{"formula": "boron nitride", "sg": "F-43m", "case": "Cu at the B position, charge 0, spin 1, about C2v symmetry, nucleus: Cu with 4 N at 1.79 to 1.82 Å, part of the defect and with the most spin", "xc": "r2SCAN on HSE06 geometries", "remark": "transition-metal guests' couplings missed their lab check; the orbital term is left out, and may be large", "dipolar ⁶³Cu hyperfine coupling A_dip (A∥ = A_iso + 2A_dip) [MHz]": 47.4}
{"formula": "monoclinic hafnium(IV) oxide", "case": "Cu–Sr defect pair (Cu_i–Sr_Hf), charge 0, spin 1/2, about C1 symmetry, nucleus: Cu with 4 O at 1.90 to 1.93 Å and 2 Hf at 2.55 Å, part of the defect and with the most spin", "xc": "HSE06 hybrid DFT", "remark": "transition-metal guests' couplings missed their lab check; the orbital term is left out, and may be large", "dipolar ⁶³Cu hyperfine coupling A_dip (A∥ = A_iso + 2A_dip) [MHz]": -255}
{"formula": "α-Al2O3", "sg": "R-3c", "case": "N on O's site next to interstitial Cu, charge +2, spin 1, about C1 symmetry, nucleus: Cu with 5 O at 1.93 to 2.01 Å, 1 N at 1.94 Å and 2 Al at 2.26 to 2.28 Å, part of the defect and with the most spin", "xc": "DD-PBE0 on HSE06 geometries", "remark": "transition-metal guests' couplings missed their lab check; the orbital term is left out, and may be large", "dipolar ⁶³Cu hyperfine coupling A_dip (A∥ = A_iso + 2A_dip) [MHz]": -61.1}